HfNi14Si (P4/mmm) | r2SCAN (remark: the magnetic order is undecided) | largest local moment: 0.94 μB | volume magnetization μ_0M: 0.45 T | absolute DOS spin polarization at E_F: 72 % | energy by which FM order is favored over the best competing order: 0.0 meV per magnetic atom
NaMgH3 (P63/mmc) | r2SCAN+rVV10 | bulk modulus B_0: 32 GPa
LaCu3Ni4O12 (Im-3, no. 204) | r2SCAN | rigidity modulus: 98 GPa | tensile modulus: 256 GPa
KNa2Li6Sb3 (Immm, no. 71) | r2SCAN | E_form: -0.67 eV per atom